Simulation summary

| Crystal | Symmetry | Method | Result | experiment |
|---|---|---|---|---|
| Ca2AuPb | P4/mmm | DFT (r2SCAN) | volumetric mass density 7.60 g/cc; energy relative to competing phases 10 meV/atom; cohesive energy of the solid 3.35 eV/atom; Fermi-level density of states 0.45 per eV per atom | - |
| Ge2HfSeTe4 | Cmcm | r2SCAN+rVV10 | volumetric mass density 6.48 g/cc; cohesive energy of the solid 3.89 eV/atom | - |
| CsLi(N3)2 | I-42d | r2SCAN+rVV10 | volumetric mass density 2.56 g/cc; energy relative to competing phases 40 meV/atom; cohesive energy of the solid 4.11 eV/atom | - |
| AuCsHg | P-6m2 | optB86b-vdW | volumetric mass density 8.46 g/cc; energy relative to competing phases 7 meV/atom; Fermi-level density of states 0.27 per eV per atom | - |
| C2H | P-3m1 | DFT (r2SCAN) | volumetric mass density 2.14 g/cc; energy relative to competing phases 72 meV/atom; cohesive energy of the solid 5.89 eV/atom | - |
| Cs2MgMnBr6 | Fm-3m | r2SCAN+rVV10 | volumetric mass density 4.47 g/cc; energy relative to competing phases 30 meV/atom; cohesive energy of the solid 3.31 eV/atom | - |
| lithium tetrasilicate (Li2Si4O9) | P-1 | r2SCAN+rVV10 | volumetric mass density 2.15 g/cc; cohesive energy of the solid 6.10 eV/atom | - |
| BBeHf | P-6m2 | r2SCAN+rVV10 | volumetric mass density 9.82 g/cc; cohesive energy of the solid 6.29 eV/atom; Fermi-level density of states 0.299 per eV per atom | - |
| F10O9Zr7 | Pbam | r2SCAN+rVV10 | volumetric mass density 4.51 g/cc; energy relative to competing phases 129 meV/atom; cohesive energy of the solid 6.75 eV/atom | density = 4.59 g/cm³ (single crystal, X-ray density) |
| CsNa2CuO2 | I4/mmm | r2SCAN+rVV10 | volumetric mass density 4.39 g/cc; energy relative to competing phases -8 meV/atom; cohesive energy of the solid 3.39 eV/atom | - |
| antimonyl iodide (SbOI) | P21 | DFT (r2SCAN) | volumetric mass density 4.74 g/cc; energy relative to competing phases 37 meV/atom; cohesive energy of the solid 3.14 eV/atom | - |
| InO2Rb | R-3m | DFT (r2SCAN) | volumetric mass density 6.19 g/cc; energy relative to competing phases -49 meV/atom | - |
| vanadium pentoxide (V2O5) | P4/n | r2SCAN+rVV10 | volumetric mass density 3.58 g/cc; energy relative to competing phases -63 meV/atom; cohesive energy of the solid 5.95 eV/atom | V2O5 (Pmmn): cohesive energy = 5.56 eV per atom; V2O5 (shcherbinaite, Pmmn): density = 3.36 g/cm³ (synthetic) |
| NPtSr | P42/mmc | r2SCAN+rVV10 | volumetric mass density 8.86 g/cc; energy relative to competing phases -28 meV/atom; cohesive energy of the solid 5.12 eV/atom; Fermi-level density of states 0.29 per eV per atom | - |
| AlCaGa | Pnma | DFT (r2SCAN) | volumetric mass density 3.53 g/cc; energy relative to competing phases 0 meV/atom; cohesive energy of the solid 3.32 eV/atom; Fermi-level density of states 0.25 per eV per atom | - |
| scheelite-type NaIO4 | I41/a | DFT (r2SCAN) | volumetric mass density 4.27 g/cc; energy relative to competing phases 102 meV/atom; cohesive energy of the solid 2.99 eV/atom | density = 4.174 g/cm³ (scheelite type, single crystal, X-ray density, X-ray diffraction) |